{"formula": "Li₂CdSiS₄", "sg": "Pmn2₁, orthorhombic", "measured": "band gap 3.76 eV (orthorhombic)", "xc": "HSE06 hybrid DFT", "calculated energy band gap [eV]": 3.87}